We ran TPSS on MoW₂Ta₂N₅ [P3m1] (+2.4% biaxial strain in the (0001) plane) (remark: doubtful: the k-mesh, or the interpolation on it, may be too coarse) and found that its N(E) within ~0.2 eV of EF is 0.417 states/eV per atom.
We ran DFT-PBEsol on AgK₅S₃ [P6̄2m] (on the lattice of K5AgSe3) and found that its lowest q = 0 optical phonon frequency ν_opt (minus sign if imaginary) is 48.67 1/cm.
When L12 Ni₃Pt is calculated with DFT (LDA), the lowest q = 0 optical phonon frequency ν_opt (minus sign if imaginary) is 162.8 1/cm.
When Al₃Cu₂Co [P4/mmm] is calculated with PW91, the magnetic moment per atom is 0.08 Bohr magnetons per atom.
We ran DFT-r2SCAN on Ru5Pt3 [P-6m2] (+0.8% biaxial strain in the (0001) plane) and found that its cell length a is 2.748 angstrom, its c-axis length is 17.62 angstrom, its density is 15.72 g/cc, its average nearest-neighbor distance is 2.658 angstrom, its minimum first-shell distance around Pt is 2.739 angstrom and its distance from platinum to the furthest atom in its first coordination sphere is 2.868 angstrom.
When SnWNiBaO₆ [F4̄3m] is calculated with PBE+U, the maximum atom-resolved spin moment is 1.722 μB.
In experiments on unstrained MnS (α, Fm-3m), the ordered moment is 5 μB (for Mn, 4.2 K). We ran DFT-PBE on MnS [P6₃/mmc] (-3.6% uniaxial strain along [0001]) and found that its maximum atom-resolved spin moment is 3.881 μB, its strain energy per atom is 9.332 meV/atom and its longitudinal stress in uniaxial tension (+) or compression (−) is -4.977 GPa.
When C14 TiZn2 [P63/mmc] (+3% biaxial strain in the (0001) plane, other dimensions held) is calculated with DFT-PBEsol (remark: doubtful), the N(E) within ~0.4 eV of EF is 1.129 states/eV per atom.
When TaSbO₅ [I4mm] is calculated with PBE0@PBE, the calculated minimum direct band gap is 4.581 eV.
When ordered GaP₀.₅Sb₀.₅ [P4̄m2] (P-4m2 order with 50% unlike pairs) is calculated with SevenNet-0 (machine-learned potential), the volume is 24.7 A^3/atom.
When CdNa₆Br₈ [Fm3̄m] is calculated with PET-OMAD-S (machine-learned potential) (remark: without LO-TO splitting), the maximum zone-center phonon frequency (no LO-TO splitting) is 199 1/cm.
We ran DFT-r2SCAN on VHf₂AlO₈ [I4̄] and found that its orientationally averaged effective hole mass (harmonic average) is 3.020 mₑ.
We ran r2SCAN+D4 on CuGaInO₄ [R3m] (+1.5% uniaxial strain along [11-20]) and found that its magnetic moment per atom is 0.14 Bohr magnetons per atom.
When SnAgNi₂ [Fm3̄m] (-3% uniaxial strain along [111]) is calculated with DFT-PBEsol, the cell length a is 6.062 angstrom, the density is 10.27 g/cc, the average nearest-neighbor distance is 2.551 angstrom, the minimum first-shell distance around Sn is 2.544 angstrom, the distance from tin to the furthest atom in its first coordination sphere is 2.651 angstrom and the average transverse strain is 0.844 %.
When zinc-blende InSb [F-43m] (+3% biaxial strain in the (001) plane, other dimensions held) is calculated with DFT-PBE, the strain energy per atom is 15.74 meV/atom and the average in-plane stress (tensile positive) is 2.138 GPa.
When Fe₃CoB₄ [Pm] (-3.6% biaxial strain in the (010) plane, other dimensions held) is calculated with DFT-PBE, the average nearest-neighbor distance is 1.919 angstrom, the minimum first-shell distance around B is 1.789 angstrom and the distance from boron to the furthest atom in its first coordination sphere is 1.795 angstrom.
In the lab, unstrained MoSi2 (tetragonal, I4/mmm) shows a = 3.2, c = 7.8 Å and a density of 6.24 g/cm³ (theoretical density). When alpha-MoSi₂ (-1.5% biaxial strain in the (110) plane) is calculated with DFT-PBE, the cell length a is 3.200 angstrom, the c-axis length is 7.751 angstrom, the density is 6.365 g/cc, the average nearest-neighbor distance is 2.569 angstrom, the minimum first-shell distance around Mo is 2.580 angstrom and the distance from molybdenum to the furthest atom in its first coordination sphere is 2.621 angstrom.
When TlScS₂ [P6₃/mmc] (-2% biaxial strain in the (10-10) plane) is calculated with DFT-r2SCAN, the ε(0) is 24.2.
When YAl4BN6 [P3m1] (at 3 GPa) is calculated with DFT-PBE (remark: doubtful), the orientationally averaged effective hole mass (harmonic average) is 1.050 mₑ.
When L12 Pt₃Ti is calculated with DFT-PBEsol, the C44 is 156.2 GPa, the VRH Poisson's ratio is 0.298, the longitudinal acoustic velocity (polycrystalline average) is 4.949 km s⁻¹, the isotropic aggregate VS is 2.655 km s⁻¹ and the θD from elastic constants is 359.5 K.
When Pt₂ThGe₂ [P4/nmm] (+2% biaxial strain in the (001) plane) is calculated with DFT-PBEsol, the N(E) within ~0.2 eV of EF is 0.416 states/eV per atom and the average in-plane stress (tensile positive) is 3.186 GPa.
When cubic perovskite SnPbO₃ (at 5 GPa) is calculated with revTPSS, the K0 is 191 GPa.
When HfMnO₂Br₂ [Cmm2] is calculated with LDA+U, the maximum atom-resolved spin moment is 4.179 μB.
When Zn₄Hg₂Se₃Te₃ [P3m1] is calculated with Stillinger-Weber (force field), the volume is 27.0 A^3/atom.
We ran PET-OMAD-S (machine-learned potential) on trigonal Se [P3₂21] (remark: doubtful: it includes the strain energy of another functional's geometry) and found that its E − E(P3121) is -0.20 meV/atom.
When ordered Sn₀.₅Si₀.₅C [P6₃mc] is calculated with SevenNet-l3i5 (machine-learned potential) (remark: without LO-TO splitting), the maximum zone-center phonon frequency (no LO-TO splitting) is 863 1/cm.
We ran HSE06@PBE on Si₂GeO₆ [C222] (+0.8% uniaxial strain along [100]) and found that its calculated minimum direct band gap is 6.633 eV.
When ordered Ge₀.₇₅Si₀.₂₅ [C2/m] is calculated with PET-MAD-S 1.6 (machine-learned potential), the lowest q = 0 optical phonon frequency ν_opt (minus sign if imaginary) is 67.53 1/cm.
We ran DFT-PBEsol on ScLaCdO₄ [I4mm] and found that its calculated minimum direct band gap is 1.699 eV.
We ran DFT-PBEsol on InGa2AlO6 [R3] (+1.5% uniaxial strain along [1-100]) and found that its cell length a is 5.128 angstrom, its c-axis length is 13.60 angstrom, its density is 6.135 g/cc, its average nearest-neighbor distance is 1.937 angstrom, its minimum first-shell distance around In is 2.083 angstrom and its distance from indium to the furthest atom in its first coordination sphere is 2.288 angstrom.
We ran DFT-r2SCAN on MoTiN₂ [P6₃/mmc] and found that its volume is 9.8 A^3/atom.
We ran DFT-PBE on Rh2Co4Ni [Imm2] (-1.6% biaxial strain in the (100) plane) and found that its distance from nickel to the furthest atom in its first coordination sphere is 2.729 angstrom and its (100) out-of-plane strain is 1.213 %.